{"compound": "CuSbTe", "space_group": "P2₁3, No. 198", "system": "substitutional Cl on the Te site, 1 in 8", "method": "PET-OMAD-S (machine-learned potential)", "ΔE_sub [eV]": -0.2}
{"compound": "Mg₂Zn₄Se₃Te₃", "space_group": "Cm, No. 8", "system": "substitutional Bi on the Te site (next to 4 Zn), 1 in 9", "method": "hybrid DFT (HSE06)", "remark": "doubtful", "ΔE_sub [eV]": 2.4}
{"compound": "MgRhGa", "space_group": "P31m, No. 157", "system": "substitutional Sn on the Mg site, 1 in 9", "method": "vdW-DF", "remark": "doubtful: it includes the strain energy of another functional's geometry", "ΔE_sub [eV]": 0.8}
{"compound": "Zr₂Ag", "space_group": "I4/mmm, No. 139", "system": "substitutional Au on the Ag site, 1 in 9", "method": "MACE-MPA-0 (machine-learned potential)", "ΔE_sub [eV]": -0.9}
{"compound": "PbZrO₃ (lead zirconate)", "space_group": "Pbam, No. 55", "system": "substitutional Ge on the Pb site (8-fold site), 1 in 8", "method": "r2SCAN+rVV10", "ΔE_sub [eV]": 0.6}
{"compound": "Ga₂PAs", "space_group": "Pm, No. 6", "system": "substitutional S on the P site (site 1 of 4), 1 in 8", "method": "PET-OMat-S (machine-learned potential)", "ΔE_sub [eV]": 0.0}
{"compound": "PdSeS", "space_group": "P3m1, No. 156", "system": "substitutional Cl on the S site, 1 in 9", "method": "rev-vdW-DF2", "ΔE_sub [eV]": -0.2}
{"compound": "Sr₃ScFe₂O₉", "space_group": "P-3m1, No. 164", "system": "substitutional Ba on the Sr site (site 2 of 2), 1 in 9", "method": "DFT-PBEsol", "remark": "doubtful", "ΔE_sub [eV]": 0.3}
{"compound": "Cu₂GaAlTe₄", "space_group": "I-4, No. 82", "system": "substitutional Sn on the Al site, 1 in 4", "method": "DFT (r2SCAN)", "ΔE_sub [eV]": 1.6}
{"compound": "Sc₄PSe₂S", "space_group": "P2/m, No. 10", "system": "substitutional I on the S site, 1 in 4", "method": "DFT-PBEsol", "ΔE_sub [eV]": 3.0}
{"compound": "V6PtGa", "space_group": "Pm-3", "system": "Sn substituting for Ga, 1 in 4", "method": "mBEEF", "remark": "doubtful: it includes the strain energy of another functional's geometry", "ΔE_sub [eV]": 0.7}
{"compound": "SrMg2Rh2", "space_group": "I4/mmm", "system": "Li substituting for Mg, 1 in 10", "method": "SOGGA", "remark": "doubtful: it includes the strain energy of another functional's geometry", "ΔE_sub [eV]": 1.0}